DFT results

Sr2Au9Al3 [C2/c] by r²SCAN → N(E<sub>F</sub>) with SOC 0.33 per eV per atom
AuCl<sub>6</sub>F<sub>2</sub> [P-1, #2] by r2SCAN+rVV10 → N(E<sub>F</sub>) with SOC 0.50 per eV per atom
LaIr4Ge2 [P42/mnm] by r²SCAN → N(E<sub>F</sub>) with SOC 0.42 per eV per atom
HfTiFeRu [P4mm] by r²SCAN → N(E<sub>F</sub>) with SOC 0.28 per eV per atom, cohesive energy E<sub>c</sub> including the spin-orbit interaction 5.83 eV per atom